With sX-LDA, we obtain for H3OI [R3m] (remark: doubtful: it relaxed to a cell whose proportions differ from the given one's by over 8%) a theoretical E_gap of 4.35 eV. With HSE06, we obtain for SnPS3 [R-3] (-2% uniaxial deformation along [11-20]) a theoretical E_gap of 2.05 eV. With r2SCAN, we obtain for In3GaP3Sb [Cm] a theoretical E_gap of 0.00 eV. Calculations on CsRbOsO2F4 [Cm] (-1.5% biaxial strain in the (001) plane) with SOGGA11 yield a theoretical E_gap of 1.45 eV. Calculations on ZnYPO [P4/nmm] with TASK yield a theoretical E_gap of 2.06 eV. With LDA, we obtain for BiScO4 [C2/c] a theoretical E_gap of 1.05 eV. Calculations on Au3SbSeTe3 [R3m] with LDA yield a theoretical E_gap of 0.00 eV. Calculations on Sn2VS3Se3 [R3] ((0001) plane strained biaxially by -1.2%) with HSE06+D3(BJ) yield a theoretical E_gap of 0.00 eV. Calculations on ordered Sr0.5Ca0.5O2 [C2] with DD-RSH-CAM yield a theoretical E_gap of 7.64 eV. With PBEsol, we obtain for Ga3AlTi2Lu [Fmm2] a theoretical E_gap of 0.00 eV. Calculations on MoTiSi2 [Immm] with HSE06 yield a theoretical E_gap of 0.00 eV. With OFR2, we obtain for ordered Sn0.3Si0.7 [Imm2] a theoretical E_gap of 0.00 eV.